Calculated properties

When the (V_Ge–F_O) defect complex in argutite (germanium oxide) (charge -2, spin 1/2, about Cs symmetry, nucleus: O with 2 Ge at 1.77 to 1.78 Å, 2.79 Å from the atom with the most spin, mean of 2 alike) is calculated with PBEsol on HSE06 geometries, the isotropic ¹⁷O hyperfine coupling a is -7.32 MHz, the axial ¹⁷O hyperfine coupling b (A∥ = a + 2b) is -9.06 MHz and the net spin on the atom (in its Voronoi cell) is 0.059 electrons.

We ran DFT-HSE06 on Ga on Al's site in alpha-Al2O3 [R-3c] (charge -1, spin 1/2, about C3 symmetry, nucleus: O with 3 Al at 1.81 to 1.92 Å, 2.26 Å from the atom with the most spin, mean of 3 alike) (remark: this charge is never the stable one) and found that its isotropic ¹⁷O hyperfine coupling a is -53.0 MHz, its axial ¹⁷O hyperfine coupling b (A∥ = a + 2b) is -5.44 MHz, its quadrupole coupling eQVzz/h of ¹⁷O is 2.41 MHz, its field-gradient asymmetry η is 0.72, its net spin on the atom (in its Voronoi cell) is 0.039 electrons and its net s spin on the atom (in its PAW sphere) is 0.006 electrons.

We ran DD-PBE0 on HSE06 geometries on Au on Hf's site in monoclinic HfO2 [P21/c] (charge +2, spin 1/2, about C1 symmetry, nucleus: O with 4 Hf at 2.15 to 2.24 Å, 2.52 Å from the atom with the most spin) and found that its isotropic ¹⁷O hyperfine coupling a is -5.86 MHz, its axial ¹⁷O hyperfine coupling b (A∥ = a + 2b) is -5.13 MHz, its quadrupole coupling eQVzz/h of ¹⁷O is -0.59 MHz and its net spin on the atom (in its Voronoi cell) is 0.027 electrons.

We ran DFT-HSE06 on the (F_O–B_Si) defect complex in low quartz (silicon dioxide) (charge -1, spin 1/2, about C1 symmetry, nucleus: O with 2 Si at 1.61 Å, 3.62 Å from the atom with the most spin) (remark: this charge is never the stable one) and found that its isotropic ¹⁷O hyperfine coupling a is -4.61 MHz, its axial ¹⁷O hyperfine coupling b (A∥ = a + 2b) is -0.65 MHz, its quadrupole coupling eQVzz/h of ¹⁷O is -5.45 MHz, its field-gradient asymmetry η is 0.20, its net spin on the atom (in its Voronoi cell) is 0.011 electrons and its net s spin on the atom (in its PAW sphere) is 0.001 electrons.

We ran PBEsol on HSE06 geometries on Cr on In's site in bixbyite In2O3 [Ia-3] (charge 0, spin 3/2, on the In site with 6 O at a mean 2.18 Å, about S6 symmetry, nucleus: O with 1 Cr at 2.05 Å and 3 In at 2.16 to 2.23 Å, 2.05 Å from the atom with the most spin, mean of 6 alike) and found that its isotropic ¹⁷O hyperfine coupling a is -0.27 MHz, its axial ¹⁷O hyperfine coupling b (A∥ = a + 2b) is 1.34 MHz, its quadrupole coupling eQVzz/h of ¹⁷O is 1.56 MHz and its net spin on the atom (in its Voronoi cell) is 0.006 electrons.

We ran PBEsol on HSE06 geometries on the Re_Ga defect in monoclinic indium gallium zinc oxide [P2/m] (Ga and Zn ordered in rows, charge +3, spin 1/2, about Cs symmetry, nucleus: O with 1 Re at 1.87 Å and 3 In at 2.34 to 2.38 Å, 1.87 Å from the atom with the most spin) and found that its isotropic ¹⁷O hyperfine coupling a is -1.88 MHz, its axial ¹⁷O hyperfine coupling b (A∥ = a + 2b) is -13.4 MHz, its quadrupole coupling eQVzz/h of ¹⁷O is 2.08 MHz and its net spin on the atom (in its Voronoi cell) is 0.086 electrons.

When the (V_Ti–V_O) defect complex in anatase (titania) (charge -1, spin 1/2, about Cs symmetry, nucleus: O with 3 Ti at 1.94 to 1.98 Å, 2.65 Å from the atom with the most spin, mean of 2 alike) is calculated with r2SCAN on HSE06 geometries (remark: this charge is never the stable one; in a test radical the isotropic part was over 25% off the all-electron value), the isotropic ¹⁷O hyperfine coupling a is -13.4 MHz and the axial ¹⁷O hyperfine coupling b (A∥ = a + 2b) is -8.55 MHz.

We ran DD-PBE0 on HSE06 geometries on the La_Zr defect in monoclinic zirconium oxide [P2₁/c] (charge +2, spin 3/2, about C1 symmetry, nucleus: O with 3 Zr at 2.16 to 2.30 Å and 1 O at 2.39 Å, with the most spin) (remark: a lower, rearranged state exists) and found that its isotropic ¹⁷O hyperfine coupling a is -13.4 MHz, its axial ¹⁷O hyperfine coupling b (A∥ = a + 2b) is -39.5 MHz, its quadrupole coupling eQVzz/h of ¹⁷O is -14.0 MHz and its net spin on the atom (in its Voronoi cell) is 0.796 electrons.

We ran PBEsol on HSE06 geometries on the (V_Zn–Mg_Zn) defect complex in B4 zinc(II) oxide (charge -1, spin 1/2, about Cs symmetry, nucleus: O with 4 Zn at 1.96 to 1.99 Å, 3.01 Å from the atom with the most spin, mean of 2 alike) and found that its isotropic ¹⁷O hyperfine coupling a is -1.02 MHz, its axial ¹⁷O hyperfine coupling b (A∥ = a + 2b) is -5.96 MHz, its quadrupole coupling eQVzz/h of ¹⁷O is -0.47 MHz and its net spin on the atom (in its Voronoi cell) is 0.035 electrons.

We ran DFT-HSE06 on the Cr_Ga defect in monoclinic gallia (charge 0, spin 3/2, on the Ga site with 6 O at a mean 2.00 Å, about Cs symmetry, nucleus: O with 2 Ga at 1.83 Å and 1 Cr at 1.96 Å, 1.96 Å from the atom with the most spin) and found that its isotropic ¹⁷O hyperfine coupling a is 3.71 MHz, its axial ¹⁷O hyperfine coupling b (A∥ = a + 2b) is -1.16 MHz, its quadrupole coupling eQVzz/h of ¹⁷O is 6.40 MHz, its field-gradient asymmetry η is 0.11, its net spin on the atom (in its Voronoi cell) is 0.029 electrons and its net s spin on the atom (in its PAW sphere) is -0.001 electrons.

We ran DFT-HSE06 on a vacancy of O next to a vacancy of O in HfSiO4 [I41/amd] (charge -1, spin 1/2, about C1 symmetry, nucleus: O with 1 Si at 1.70 Å and 2 Hf at 2.09 to 2.22 Å, 4.15 Å from the atom with the most spin) (remark: this charge is never the stable one) and found that its isotropic ¹⁷O hyperfine coupling a is -16.8 MHz, its axial ¹⁷O hyperfine coupling b (A∥ = a + 2b) is -1.43 MHz, its quadrupole coupling eQVzz/h of ¹⁷O is -3.02 MHz, its field-gradient asymmetry η is 0.83, its net spin on the atom (in its Voronoi cell) is 0.012 electrons and its net s spin on the atom (in its PAW sphere) is 0.002 electrons.

We ran DD-PBE0 on HSE06 geometries on the Al_Si defect in orthorhombic disilicon dinitride oxide [Cmc2₁] (charge 0, spin 1/2, about C1 symmetry, nucleus: O with 2 Si at 1.61 to 1.64 Å, 2.64 Å from the atom with the most spin) and found that its isotropic ¹⁷O hyperfine coupling a is -13.0 MHz, its axial ¹⁷O hyperfine coupling b (A∥ = a + 2b) is -4.44 MHz, its quadrupole coupling eQVzz/h of ¹⁷O is -5.26 MHz and its net spin on the atom (in its Voronoi cell) is 0.023 electrons.